| Crystal | Symmetry | Case | Method | Remark | Result |
|---|---|---|---|---|---|
| Q³ α-cristobalite SiO2(101) surface (4.9 SiOH nm⁻²) | - | band of the C-C stretch of CH bonded to two C and Hf (mixed with the bend of CH bonded to two C and Hf; the 2nd highest in wavenumber of 3 such; 6 modes per cell) at the reacting site after the step O-H* + Hf(MeCp)2Me(OMe) → O-Hf(MeCp)2(OMe)* + CH4, 1.6 nm² supercell | r2SCAN+rVV10 | not checked against measurements; the product may have lower forms | per-cell infrared absorption intensity for light polarized normal to the surface 3.2 km/mol |
| cubic scandium oxide | #206 | interstitial hydrogen atom, charge +1, C1 symmetry, local vibrational mode: the highest of 3, mainly a stretch of O-H | r2SCAN meta-GGA | rough, as the stretch pulls hard on its neighbours | H→D isotope shift of the defect's harmonic vibrational frequency -834.6 cm^-1; harmonic frequency ratio r = ω(H)/ω(D) for deuterium substitution of the defect's hydrogen 1.371; Δω_harm (¹⁶O → ¹⁸O at an O site 1.00 Å from the defect H) -10.5 cm^-1 |
| adsorbate-free Ge(001)-(2×1) strained biaxially by +1.5% in the surface plane | - | reaction Si2H6(g) → SiH3* + SiH3* (dissociative adsorption; the two halves go to facing atoms of two dimer rows) at whichever two nearby dimer atoms give the lowest path (bare Ge and bare Ge), surface cell area 2.64 nm² | RPBE//r2SCAN+rVV10 | not checked against measurements; other bonds change too; the product isn't quite the equation's | energy change on going from the separated reactants to the product 0.99 eV |
| gas-phase reaction PEt3 → PHEt2 + C2H4 | - | - | PBE0-D3(BJ) | not checked against measurements | single-step enthalpy barrier at 298 K 290.0 kJ/mol; entropy change from reactants to transition state at 298 K and 1 bar, one step 9 J/(mol K) |
| antipolar ZrO2, orthorhombic, SG 61 (Pbca) | - | lattice-matched to the polar phase's (111) plane under -3% biaxial strain, in its own preferred orientation by energy | HSE06 on r2SCAN+rVV10 geometries | not checked against measurements | energy above the polar Pca2_1 film -17.7 meV per formula unit |
| O-site F in free-standing SnO single layer | - | - | r2SCAN+rVV10 | such values missed their lab check | E(0/1+) - E_VBM 1.92 eV; E_CBM - E(0/1+) 1.49 eV; (+1/0) transition level referenced to vacuum -3.93 eV; E(1-/0) - E_VBM 2.72 eV; E_CBM - E(1-/0) 0.70 eV; (0/-1) transition level referenced to vacuum -3.13 eV |
| V_O + N near the interface of a-Al2O3 on a-InGaZn4O7 | - | 5.2 Å into the a-Al2O3 from interface 1 | r2SCAN meta-GGA | one site in one model; shallow levels aren't counted | lowest-formation-energy charge state with the Fermi level at the valence band edge of amorphous InGaZn4O7 1 e; stable defect charge for the Fermi level at the bottom of the conduction band of amorphous InGaZn4O7 -1 e |
| In-Ga-Zn oxide (amorphous, 2:2:1 metal atomic ratio) | - | O atom (bonded to 1 In, 1 Ga and 1 Zn at 1.88 to 2.07 Å), defect-free, melt-quenched sample 3 | r2SCAN with semicore states | such values missed their lab check; a learned potential made the glass | C_Q (e²qQ/h) of ¹⁷O 5.68 MHz |
| the reaction CH3CH2CHC* → CH3CHCHC* + H* on Si-terminated Mo3Si(110) | - | - | harmonic transition-state theory on rev-vdW-DF2 | this method missed its lab check on barriers | log10 of the forward rate coefficient in s⁻¹ at 200 °C 3.2; log10 of the forward rate coefficient in s⁻¹ at 300 °C 4.8; log10 of the forward rate coefficient in s⁻¹ at 400 °C 6.0; log10(k_rev/s⁻¹) at 300 °C, per site at unit coverages 6.6 |
| the reaction Al(CH3)2ClI* + Cu* → Al(CH3)ClI* + Cu(CH3)* on Al-terminated θ-CuAl2(001) | - | - | rev-vdW-DF2 | this method missed its lab check; the surface itself rearranges; the path may rise further; only an estimate, as no saddle converged | energy barrier measured from the isolated adsorbed reactants 0.44 eV |
| SiOₓ (amorphous, x = 1.75, cell formula Si40O70) | - | reaction Si-O + HF → Si-F + H-O of one molecule with one Si-O bond, single typical site: bond length 1.62 Å, Si under attack with 4 O neighbors, departing O with 2 Si neighbors and a bond angle of 125° | PBE0-D3(BJ) on r2SCAN+rVV10 geometries | not checked against measurements; the glass is a bond-switching model | energy of the unreacted molecule adjacent to the bond vs. the isolated molecule and guest-free glass -0.38 eV |
| β-Si3N4 | P63/m | vacancy of N next to a vacancy of Si, on the N site with 3 Si neighbours at a mean 1.73 Å, net spin 2 μB at charge +1 and 1 μB at charge 0 | DD-r2SCAN | - | ΔQ (+1/0) 1.42 amu^½ Å; max. atomic displacement, +1/0 0.24 angstrom |
| diamond cubic silicon | - | cadmium at a substitutional site, charge 0, spin 1, about C3v symmetry, nucleus: Si with 4 Si at 2.35 to 2.36 Å, 3.71 Å from the atom with the most spin, mean of 3 alike | PBEsol on HSE06 geometries | the ground state is unsure | net spin within the atom's Voronoi cell 0.022 electrons |
| MgO | Fm-3m | Al on Mg's site, charge +1 | DFT (PBEsol) | - | nearest-neighbor Al–O distance (6 O atoms) 1.98 angstrom; harmonic aluminum–oxygen stretch constant for the 6 closest oxygen atoms 1.1 eV/Å² |
| dissociation of adsorbed MoO2(NH2)Br2 into adsorbed MoO2(NH)Br2 and H on Mo/N-terminated β-Mo2N(001) | - | - | optB88-vdW//rev-vdW-DF2 | the same calculation in rev-vdW-DF2 missed its lab check | E_TS − E_IS, with the adsorbed reactant as initial state 1.64 eV |
| interstitial H in amorphous In-Ga-Zn oxide (In:Ga:Zn = 2:1:1) | - | charge -1, as a hydroxyl whose O is bonded to Zn at 1.97 Å, In at 2.23 Å, In at 2.30 Å, with the next O 1.78 Å from H | r2SCAN meta-GGA | a learned potential made the glass; this method's wavenumbers just missed their lab check | O-H stretching frequency in the harmonic approximation 3281 cm^-1; O-H bond length 0.987 angstrom; Bader net charge on hydrogen 0.62 e |